Simulation summary

r2SCAN gives YPt4Zn8 (I4/mmm) a 400–700 nm absorption cross section per volume of a sphere in water in the small-particle limit of 27 μm²/μm³ and a 700–1350 nm absorption cross section per volume of a sphere in water in the small-particle limit of 3.9 μm²/μm³.